Simulation summary

| formula | space group | case | theory | remark | result |
|---|---|---|---|---|---|
| MgNi2H3 | Cmce | (110) surface, 4.0 Å film | HSE | - | calculated band gap 0.00 eV |
| MnNi2S6 | C2/m | sheet, 1 layer | HSE | - | calculated band gap 0.79 eV |
| orthorhombic Ir2RuWO8 | Cmm2 | - | rSCAN | - | electronic density of states near the Fermi level (within about 0.4 eV) 0.450 states/eV per atom |
| hexagonal Zn6Nb2Ti | P6/mmm | neutral Ti_Nb center, 27-atom host supercell, chemical potentials taken from the elemental phases | r²SCAN | - | energy of formation -0.47 eV |
| tetragonal Sn4NbTa | I4/mcm | Pb_Sn center, 1-in-16 replacement | GGA-PBEsol | - | ΔE_sub 0.59 eV |
| monoclinic VZrS2Se2 | P2/m | 2D slab, layer count 2 | PBEsol+DMFT | - | maximum PM-phase persistent d-shell moment 1.045 Bohr magnetons; max. instantaneous d moment 1.958 Bohr magnetons; effective mass enhancement 1.841 |
| rhombohedral CrCsTe2 | R3m | - | HISS | - | calculated maximum gap around the Fermi energy 0.962 eV; calculated ε(lowest unoccupied) − ε(highest occupied) 0.962 eV; maximum site-projected spin moment 3.611 Bohr magnetons |
| tetragonal Fe2NpGe2 | I4/mmm | - | r²SCAN+SOC | - | electronic density of states near the Fermi level (within about 0.2 eV) 1.094 states/eV per atom; maximum site-projected spin moment 3.414 Bohr magnetons; largest magnitude of the atomic orbital moment μ_L 1.620 Bohr magnetons |
| IrCo7Ni2 | C2/m | - | GGA-PBEsol | - | bulk modulus 246 GPa |
| monoclinic Al3In2P2Sb3 | Cm | neutral O_i center, 30-atom host supercell, chemical potentials taken from the elemental phases | r²SCAN+rVV10 | doubtful: it includes the strain energy of another functional's geometry | energy of formation -3.29 eV |
| orthorhombic Zn2PSb3 | Cmc21 | - | r²SCAN | - | lattice parameter a 12.79 Å; b-axis lattice constant 7.314 Å; c-axis lattice parameter 7.027 Å; mass density 5.326 g/cm³; average distance from each atom to its closest neighbor 2.576 Å; mean bond length at the Sb site for 4-fold coordination 2.612 Å |
| α-FeSi2 (0 0 1) surface | - | slab thickness = 5.1 Å | r²SCAN | - | electronic density of states near the Fermi level (within about 0.2 eV) 0.476 states/eV per atom |
| Hf2TiCN2 | P-3m1 | neutral Ti vacancy, 24-atom cell | r²SCAN | - | mean outward relaxation of the nearest neighbours around the defect 0.107 Å; largest atomic shift in the host crystal 0.107 Å |
| tetragonal Ag4NbHf3Ge8 | I4mm | - | HSE | - | calculated band gap 0.00 eV |
| LaNi3Cu2 | P6/mmm | neutral La interstitial, 36-atom cell, from the pure elements | PET-MAD-S 1.6 (machine-learned potential) | - | energy of formation 0.71 eV |
| 2H-NbSe2 | P63/mmc | Ca substituting for Nb, 1 in 8 | rev-vdW-DF2 | doubtful: the cells may differ in a second way, such as a distortion that only some of them made, so their differences needn't come from the stated change | electronic density of states near the Fermi level (within about 0.4 eV) 0.662 states/eV per atom |